Co7Fe in R-3m was studied in r2SCAN meta-GGA, where its saturation magnetization equals 2.14 T and its spin polarization P at the Fermi energy equals -70 %.
Within r2SCAN meta-GGA, IrLuRa2O6 in Fm-3m is found to have an imaginary dielectric function ε_2 (interband only) at 0.5 eV of 3.0, an imaginary dielectric function ε_2 (interband only) at 0.75 eV of 0.40, an imaginary dielectric function ε_2 (interband only) at 1 eV of 0.06, an imaginary dielectric function ε_2 (interband only) at 1.25 eV of 0.00, an imaginary dielectric function ε_2 (interband only) at 1.5 eV of 0.00 and an imaginary dielectric function ε_2 (interband only) at 2 eV of 1.7.